| formula | space group | system | functional | remark | PL FWHM (0 K, hole capture, initial charge -1) [eV] |
|---|---|---|---|---|---|
| monoclinic HfO2 | P21/c | Sn_Hf-Ta_Hf complex, total magnetization (μB): 1 for q = 0, 0 for q = -1 | DD-r2SCAN | one charge is never the lowest (negative U); the host also self-traps holes; such values missed their lab check | 0.59 |